Computed values

Crystal; Space group; Method; Result
BeGeN2; Pna2_1; r²SCAN shifted to the HSE06 gap; "direct absorption onset at α = 1 μm⁻¹ 5.08 eV; theoretical excess of the optical onset over the energy gap 0.05 eV; direct absorption onset at α = 10 μm⁻¹ 5.74 eV; α_dir(589 nm) 0.00 per μm; η_max of an ideal 0.5 μm thick solar cell (direct transitions only) 0.0 %"
C24H36N2O6S2; P-1; r²SCAN+rVV10 shifted to the HSE06 gap; "refractive index n (λ → ∞) 1.77; high-frequency relative permittivity 3.12; n(589 nm) 1.85; zero-frequency electronic birefringence Δn(0) 0.392; birefringence at 589 nm 0.513; Abbe number Vd 8.8"
PtGeSeS2; C2/m; r²SCAN+rVV10; electron band mass 0.43 m₀
EuNiAl4Si2; P4/mmm; r²SCAN; Eu magnetic moment 6.77 μB
C13H14BrCuN3O6; P-1; r²SCAN+rVV10; theoretical band gap 1.8 eV
LaY3(BO3)4; R32; GW (G₀W₀@r²SCAN); "renormalisation factor Z at the valence-band maximum 0.79; QP weight at the CBM 0.85"
Sr8Ag; I4/mmm; r²SCAN; cell volume per atom 49 Å³/atom
LaAl2B28; P1; r²SCAN shifted to the HSE06 gap; "refractive index n (λ → ∞) 3.75; high-frequency relative permittivity 14.1; n(589 nm) 3.18; zero-frequency electronic birefringence Δn(0) 0.703; birefringence at 589 nm 0.437; direct absorption onset at α = 1 μm⁻¹ 0.48 eV"
CsTlSnCl6; P312; HSE06; "theoretical lowest direct bandgap 3.84 eV; theoretical energy gap including spin-orbit interaction 3.68 eV; theoretical spin-orbit-corrected direct band-gap energy 3.82 eV"
LiLaBe2H8; P-3; r²SCAN shifted to the HSE06 gap; "direct absorption onset at α = 1 μm⁻¹ 4.36 eV; theoretical excess of the optical onset over the energy gap 0.08 eV; direct absorption onset at α = 10 μm⁻¹ 4.57 eV; α_dir(589 nm) 0.00 per μm; η_max of an ideal 0.5 μm thick solar cell (direct transitions only) 0.0 %"
Ba2CaSe3; P-3m1; r²SCAN+rVV10; "average Bader volume of Ba 27.7 Å^3; average Bader volume of Ca 14.8 Å^3; average Bader volume of Se 41.5 Å^3"
La6NiOs2Br3; C2/m; r²SCAN+rVV10; "reflectance at 450 nm 38 %; reflectance at 550 nm 38 %; reflectance at 633 nm 35 %; reflectance at 650 nm 35 %"
TiV4Mo3; P4/mmm; r²SCAN; "Drude plasma energy ħΩ_p 6.26 eV; rms Fermi velocity ⟨v_F²⟩^(1/2) 4.81 ×10⁵ m/s; electrical resistivity times electron MFP 6.71 ×10⁻¹⁶ Ω m²; smallest principal plasma frequency 6.21 eV; highest plasma frequency ωp in any direction 6.36 eV; ρ × λ (best axis) 6.70 ×10⁻¹⁶ Ω m²"
(NS2)(AsF6); C2/m; r²SCAN+rVV10; "average Bader volume of As 5.0 Å^3; average Bader volume of N 13.8 Å^3; average Bader volume of S 22.2 Å^3; average Bader volume of F 14.6 Å^3"
CaAuIn2; Cmcm; r²SCAN; D(EF) 0.27 per eV per atom
TlCl3; C2/m; r²SCAN+rVV10; "density of states effective mass of holes 14 m₀; NV (300 K) 1.3e+21 per cm³; E(VB) − E(VB−1) 0.00 eV"